compound; space group; case; functional; remark; incompressibility [GPa]
BaSr2CaTe4; P2/m, No. 10; -; DFT-PBEsol; -; 36
Cr2Fe; Fmmm, No. 69; -; MEAM (force field); -; 187
Cu4ZrS4; I-42m; -; SevenNet-0 (machine-learned potential); -; 78
B4P2BiSb; P3m1, No. 156; -; PET-OMAD-S (machine-learned potential); -; 121
Rh4BiP3S4; P1, No. 1; P1 chemical order, 42% hetero-pairs; PET-OMAD-S+D3(BJ) (machine-learned potential); -; 166
V3Hf4Ga; Pmmm, No. 47; -; rVV10; doubtful; 113
PbCr2O5; P2_1/m, No. 11; -; CHGNet 0.3.0 (machine-learned potential); not the ground state; 37
Zr6FeSb2; P-62m; -; DFT-PBEsol; -; 126
Ir4AgGa3; P4/mmm, No. 123; -; PET-MAD-S 1.6 (machine-learned potential); -; 207
CoNiAl2; Fm-3m, No. 225; -; PET-OMat-S (machine-learned potential); -; 161
SrTa7O9; P4/mmm, No. 123; -; DFT-r2SCAN; -; 237
Pb3SnSeTe3; R3m, No. 160; -; MACE-MPA-0 (machine-learned potential); -; 36
ZrPd2In; Fm-3m, No. 225; -; WC; -; 156
Mo3VSe8; Pmm2, No. 25; -; r²SCAN+rVV10; -; 50
CaMgFeGa2; P4/mmm, No. 123; -; PET-OMat-S (machine-learned potential); not the ground state; 61
Sc2TeS; R3m; -; PET-OMat-S (machine-learned potential); -; 80